Computed values

formula  symmetry  case  method  remark  result
clean Si(100)-p(2×2) surface with asymmetric dimers  -  Si atom (bonded to 3 H and N; one of 3 alike) of intact adsorbed trisilylamine, surface coverage 0.85 nm⁻²  r²SCAN on r²SCAN+rVV10 geometries  at best metastable, as a reacted form is lower  Bader atomic charge q(Si) in the electronic ground state 2.68 e; Bader charge on core-ionised Si, counting the hole's positive charge 1.94 e; extra electrons in the adsorbate's Bader volumes with the core hole relative to the ground state (overestimate of charge transfer) 0.30
amorphous SiO<sub>2</sub> film surface with an areal OH density of 4.1/nm²  -  MoCl5 adsorbed on a full inhibitor layer of HCOOH (bound by HCOOH + OH* → CHO2* + H2O; 4.1 per nm²), less one molecule per cell,, surface cell area 1.45 nm², p = 10 Pa  transition-state theory on HSE06-D3(BJ)//r²SCAN+rVV10  not checked against measurements; one patch of a glass that a learned potential made; the slab has a lower form; with estimated vibrations  log10 θ<sub>mol</sub>,eq (fractional, non-reactive) at 400 °C -6.5
gas-phase ion-pair formation e⁻ + SnMe(NH2) → SnMe⁺ + NH2⁻ + e⁻  -  -  r²SCAN-D4//ωB97X-D3(BJ)  not checked against measurements  0 K thermochemical threshold energy 9.46 eV
SiC  P63mc  Hf on Si's site at the single Shockley stacking fault (3,1) on (0001), 4H polytype, Zhdanov numbers counted towards the Si face, charge 0  HSE06 on r²SCAN geometries (VASP)  not checked against measurements  segregation energy at the site closest to the fault plane (relative to the bulk cubic site, negative if bound) 0.209 eV; E<sub>seg</sub> at the lowest-energy site near the fault (referenced to the cubic site in the bulk, negative means bound) -0.011 eV
helium–bromine neutral-atom pair in isolation  -  lowest-energy electronic solution found  scalar-relativistic r²SCAN  -  energy of the HOMO with the atoms 2.2 Å apart -7.65 eV; energy of the HOMO with the atoms 2.4 Å apart -7.68 eV; energy of the HOMO with the atoms 2.6 Å apart -7.71 eV; energy of the HOMO with the atoms 2.8 Å apart -7.72 eV
a 6-atom Al cluster on bare θ-TaN(0001), ending in Ta  -  lowest heaped or upright form  GGA-PBEsol  -  shortest Al-Al bond length in the cluster 2.56 Å; shortest bond length to surface Ta 2.65 Å; Bader charge transfer from the cluster to the support (positive when the cluster loses electrons) 0.32 e; net spin magnetization of the cluster by Hirshfeld partitioning 0.0 Bohr magnetons; binding energy of the cluster to the surface, relative to the free cluster in the same frozen geometry (positive if bound) 14.36 eV
amorphous InGaZnO<sub>4</sub> with a low mass density of 5.53 g cm⁻³  -  O atom (bonded to 1 In, 1 Ga and 1 Zn; 3.37 Å from the defect) at interstitial H (charge +1; as a hydroxyl; nearest metals Ga at 2.3 Å, In at 2.8 Å, In at 2.9 Å, In at 3.2 Å and In at 3.3 Å)  LAK on r²SCAN geometries  such values missed their lab check; a learned potential made the glass  ¹⁷O quadrupolar coupling constant C_Q 3.84 MHz
free-standing HfO<sub>2</sub> slab (parent phase: monoclinic P21/c, orientation: (011), cation layers: 8)  -  uncapped, lattice free to relax in plane, pre-relaxation areas  one-shot HSE06 on r²SCAN+rVV10 orbitals and geometries  not checked against measurements; the k-mesh can miss a band edge  mean electron affinity χ of the two faces, referenced to the bulk conduction band minimum 1.42 eV
cubic Y<sub>2</sub>O<sub>3</sub>  -  V<sub>O</sub>-V<sub>O</sub> pair, charge +1, spin 1/2, about C2 symmetry, nucleus: O with 4 Y at 2.18 to 2.35 Å, 5.45 Å from the atom with the most spin, mean of 2 alike  r²SCAN on HSE06 geometries  -  ¹⁷O nuclear quadrupole coupling e²Qq/h -0.81 MHz; net unpaired spin inside the atomic Voronoi polyhedron 0.007 electrons
C<sub>2</sub>H<sub>6</sub>(ads) → C<sub>2</sub>H<sub>5</sub>(ads) + H(ads) on the Ru(10-11) surface  -  -  RPBE//rev-vdW-DF2  the reactant is unbound in this method, so this means little  reaction barrier measured from the adsorbed reactant 0.72 eV
CoSi<sub>2</sub>(111) (bare, Si-Co-Si termination)  -  O atom (bonded to H and C) of intact adsorbed HCOOH, surface coverage 0.91 nm⁻²  RPBE ΔSCF on r²SCAN+rVV10 geometries  not checked against measurements; at best metastable, as a reacted form is lower  XPS chemical shift of O 1s vs. O bonded to H and C in the free HCOOH molecule, corrected by adding the adsorbate-free surface's work function -2.30 eV
hexagonal PbPt  -  (10-11) surface orientation, [-12-10] transport direction, no grain boundaries, purely diffuse surface scattering  r²SCAN + a Boltzmann size-effect model  not checked against measurements; its bulk resistivity comes from a calculation that missed its lab check  electrical resistivity as a 5 nm thin film at 295 K 22.4 μΩ·cm; electrical resistivity as a 10 nm thin film at 295 K 18.0 μΩ·cm; electrical resistivity as a 20 nm thin film at 295 K 15.8 μΩ·cm
atomic C overlayer on the Al-Co co-terminated (110) face of CoAl  -  periodic surface cell of 0.91 square nanometres  optB88-vdW//rev-vdW-DF2  not checked against measurements  mean reaction energy per adsorbate for forming the adlayer from CH<sub>4</sub>(g) and H<sub>2</sub>(g), at 1.1 nm⁻² 1.51 eV; mean reaction energy per adsorbate for forming the adlayer from CH<sub>4</sub>(g) and H<sub>2</sub>(g), at 4.4 nm⁻² 1.68 eV; mean reaction energy per adsorbate for forming the adlayer from CH<sub>4</sub>(g) and H<sub>2</sub>(g), at 5.5 nm⁻² 1.96 eV; mean reaction energy per adsorbate for forming the adlayer from CH<sub>4</sub>(g) and H<sub>2</sub>(g), at 6.6 nm⁻² 2.13 eV
amorphous TiO2 with 4.1 OH per nm²  -  HfCl4 adsorbed on a full inhibitor layer of butylphosphonic acid (bound by BuPO3H2 + OH* → PC4H10O3* + H2O; 3.4 per nm²), 1.46 nm² cell  transition-state theory on r²SCAN+rVV10  not checked against measurements; one patch of a glass that a learned potential made; with estimated vibrations  Arrhenius activation energy of molecular desorption at 250 °C 1.67 eV; base-10 logarithm of the Arrhenius A factor for non-dissociative desorption in s⁻¹ at 250 °C 17.4; log10 of the molecular desorption rate constant in s⁻¹ at 150 °C -2.5; log10 of the molecular desorption rate constant in s⁻¹ at 250 °C 1.3; log10 of the molecular desorption rate constant in s⁻¹ at 350 °C 3.9
hydrogen-covered silicon (001)-2×1 surface with a single subsurface phosphorus atom immediately under the reacting site  -  reaction H* + H* → H2(g) (recombinative desorption) at the two atoms of one dimer (Si-H and Si-H), 2.36 nm² simulation cell  r²SCAN+rVV10  -  d(H–H) at the TS (bond formed) 1.04 Å; R(Si-H) in the transition-state geometry, shorter of the two bonds broken 1.78 Å; transition-state interatomic distance of the Si–H bond broken in the reaction, larger of two values 1.81 Å; lower bound on ν‡ (imaginary mode, absolute value) 1345 cm⁻¹
gas-phase reaction NbCl5(PH3) → NbCl5 + PH3  -  -  ωB97M-V//PBE0-D3(BJ)  not checked against measurements  bond dissociation energy at 298 K (as an enthalpy) 54.6 kJ mol⁻¹; reaction Gibbs free energy at 298 K and 1 bar 10 kJ mol⁻¹; reaction Gibbs free energy at 500 K and 1 bar -21 kJ mol⁻¹; reaction Gibbs free energy at 700 K and 1 bar -52 kJ mol⁻¹
bixbyite In<sub>2</sub>O<sub>3</sub>  -  V<sub>In</sub>-Zn<sub>In</sub> pair, charge -1, spin 1/2, on the In site with 6 O at a mean 2.18 Å and the In site with 6 O at a mean 2.19 Å, about C1 symmetry, nucleus: O with 4 In at 2.16 to 2.26 Å, 3.62 Å from the atom with the most spin  r²SCAN on HSE06 geometries  -  ¹⁷O nuclear quadrupole coupling e²Qq/h -1.11 MHz; net unpaired spin inside the atomic Voronoi polyhedron 0.018 electrons
V_O with added N near the a-Al<sub>2</sub>O<sub>3</sub>/a-SiO<sub>2</sub> interface  -  at a depth of 0.6 Å in amorphous Al<sub>2</sub>O<sub>3</sub> from interface 1  r²SCAN  one site in one model; includes a wider rearrangement of the stack; not checked against measurements  E<sub>bind</sub> of N (isolated-atom reference, positive = stable against loss of the atom), E<sub>F</sub> at the amorphous Al<sub>2</sub>O<sub>3</sub> CBM 6.77 eV
one Fe atom on a free-standing octahedral (1T) HfS<sub>2</sub> monolayer missing one S atom from its upper face  -  at its adsorption site for approach from above, sheet supercell of 47 atoms  r²SCAN+rVV10  -  HOMO energy relative to the vacuum level on the atom's side -5.33 eV; bottom empty electronic level, measured from the vacuum level on the side where the atom sits -4.82 eV
bare MgO(100) slab  -  etch step NF3(g) → F (on 1 Mg) + NF2 (on 3 Mg and 1 O) (NF3 breaking its N-F bond), lateral cell size: 1.41 nm²  HSE06-D3(BJ)//r²SCAN+rVV10  not checked against measurements  E<sub>a</sub> (from the adsorbed state) 1.53 eV; relative TS energy (separated reactants = 0) 1.24 eV; ΔE‡_rev 1.85 eV; overall activation energy (maximum energy increase from any state to any subsequent state) 1.53 eV
aqueous cleavage of the Si-C bond of Si(OH)3-CH2Cl (a cluster model of a low-k film, as made or after a plasma) by HF2⁻  -  extra explicit waters: 3, etchant: 1 M, mechanism: associative  r²SCAN-D4/SMD//B3LYP-D4  this method missed its lab check  Gibbs energy change ΔG for forming the prereaction complex from the separated reactants at 25 °C -0.1 kJ mol⁻¹; Gibbs free energy of the first transition state (Si-F bond formation and H transfer) relative to the separated reactants at 25 °C 42.8 kJ mol⁻¹; Gibbs free energy of the intermediate (adduct) relative to the separated reactants at 25 °C 29.5 kJ mol⁻¹; G(TS2) − ΣG(isolated reactants) for Si–C breaking with 3 H transfers at 25 °C 114.8 kJ mol⁻¹; ΔG(separated reactants → product complex) at 25 °C -103.9 kJ mol⁻¹
gas-phase dissociative electron attachment e⁻ + hmds → (CH3)2SiNSi(CH3)3 + CH3⁻  -  parent molecule: bis(trimethylsilyl)aminyl radical  PBE0-D3(BJ)//ωB97X-D3(BJ)  not checked against measurements  0 K thermochemical threshold energy 1.76 eV
hydroxylated α-Al<sub>2</sub>O<sub>3</sub>(0001) (15.3 bridging OH/nm²)  -  band of the antisymmetric deformation of CH3 bonded to Si (6 modes per cell) at the reacting site after the step O-H* + SiMe3Cl → O-SiMe3* + HCl, slab model with a cell area of 1.4 nm²  r²SCAN+rVV10  not checked against measurements; the product may have lower forms  infrared intensity per cell for polarization perpendicular to the surface 9.0 km/mol
one N2 molecule on free-standing monolayer h-BN with a ten-atom hole (two fused rings) whose 8 rim atoms each carry one H  -  the relaxed defect's two sides differ, and one is called the upper, in its physisorption well on the upper side  HSE06-D3(BJ) on r²SCAN+rVV10 geometries  -  calculated HOMO–LUMO gap at the Γ point in a periodic sheet of 94 atoms 5.34 eV